Calculated properties

According to DFT (r2SCAN), the cesium tantalum niobium oxide Cs$_{2}$TaNbO$_{6}$ in Pmm2, orthorhombic (ε$_{biax}$ = -3.6% in the (001) plane) (remark: doubtful) has an electron effective mass m* of 0.57 m0.
According to DFT-PBEsol, CGePb$_{2}$ in Pmn2$_{1}$, orthorhombic has a mean density of states in a window of roughly ±0.2 eV centred on E$_{F}$ of 0.152 states/eV per atom.